Calculated properties

According to LAK on r²SCAN geometries, an O atom (bonded to 2 Ga and 2 Zn; to 1 Ga and 2 Zn without the defect; 3.63 Å from the defect) at interstitial H (charge -1; as a hydroxyl; nearest metals Zn at 2.4 Å, Zn at 2.4 Å, Zn at 2.5 Å, Zn at 2.6 Å and Ga at 2.7 Å) in amorphous Ga-Zn oxide (Ga:Zn = 1:1) (remark: such values missed their lab check; a learned potential made the glass; metals trap two of the electrons; includes a lasting rearrangement of the glass) has a nuclear quadrupole coupling constant C_Q of ¹⁷O of 1.49 MHz.
According to HSE06 on r²SCAN geometries, an O atom (bonded to 2 In and 2 Ga at 1.86 to 2.23 Å) in amorphous In-Ga-Zn oxide (In:Ga:Zn = 2:3:1) (defect-free, quenched sample 4) (remark: such values missed their lab check; a learned potential made the glass; the sign means little, as η is near 1) has a nuclear quadrupole coupling constant C_Q of ¹⁷O of 2.53 MHz.
At the HSE06 on r²SCAN geometries level, an O atom (bonded to 1 In and 3 Zn at 2.02 to 2.14 Å) in amorphous In-Zn-O with In:Zn = 1:2 (non-defective cell, melt-quench realization 3) (remark: such values missed their lab check; a learned potential made the glass; the sign means little, as η is near 1) shows a nuclear quadrupole coupling constant C_Q of ¹⁷O of -3.37 MHz.
According to DFT (r2SCAN), an O atom (bonded to 3 In and 1 Ga at 1.94 to 2.34 Å) in amorphous In-Ga-O with In:Ga = 2:1 (non-defective cell, melt-quench realization 8) (remark: such values missed their lab check; a learned potential made the glass) has a nuclear quadrupole coupling constant C_Q of ¹⁷O of -2.51 MHz and an asymmetry parameter η of the electric field gradient tensor of 0.24.
According to HSE06 on r²SCAN geometries, an O atom (bonded to 2 In, 1 Ga and 1 Zn; 3.40 Å from the defect) at an O vacancy holding two H (charge +2; as one H on metal and a hydroxyl; the missing O was bonded to 4 In; nearest metals In at 2.1 Å, In at 2.3 Å, In at 2.3 Å, In at 2.6 Å and Ga at 3.5 Å) in amorphous oxide with a metal composition of In:Ga:Zn = 3:1:2 (remark: such values missed their lab check; a learned potential made the glass) has a nuclear quadrupole coupling constant C_Q of ¹⁷O of 1.35 MHz.
At the DFT (r2SCAN) level, an O atom (bonded to 1 Ga and 3 Zn; 3.18 Å from the defect) at an O vacancy holding one H (charge +1; as H on metal; the missing O was bonded to 1 Ga and 3 Zn; nearest metals Ga at 1.8 Å, Zn at 2.0 Å, Zn at 2.3 Å, Zn at 3.1 Å and Ga at 3.4 Å) in amorphous Ga-Zn oxide (Ga:Zn = 1:2) (remark: such values missed their lab check; a learned potential made the glass; includes a lasting rearrangement of the glass) shows a nuclear quadrupole coupling constant C_Q of ¹⁷O of -2.19 MHz and an asymmetry parameter η of the electric field gradient tensor of 0.73.
According to LAK on r²SCAN geometries, an O atom (bonded to 2 In and 1 Ga; 3.87 Å from the defect) at interstitial H (charge -1; as a hydroxyl; nearest metals Ga at 2.5 Å, In at 2.6 Å, In at 2.6 Å, Ga at 2.6 Å and In at 3.1 Å) in amorphous oxide with a metal composition of In:Ga:Zn = 3:1:1 (remark: such values missed their lab check; a learned potential made the glass; metals trap two of the electrons, and in HSE06 such forms are almost never as stable as charge +1) has a nuclear quadrupole coupling constant C_Q of ¹⁷O of 4.88 MHz.
According to LAK on r²SCAN geometries, an O atom (bonded to 2 In, 1 Ga and 1 Zn; 2.82 Å from the defect) at interstitial H (charge -1; as a hydroxyl; nearest metals In at 2.6 Å, In at 2.7 Å, In at 2.8 Å, Zn at 3.2 Å and In at 3.2 Å) in amorphous In-Ga-Zn oxide (In:Ga:Zn = 4:1:1) (remark: such values missed their lab check; a learned potential made the glass; it may ionize in a larger cell; metals trap two of the electrons, and in HSE06 such forms are almost never as stable as charge +1) has a nuclear quadrupole coupling constant C_Q of ¹⁷O of 2.46 MHz.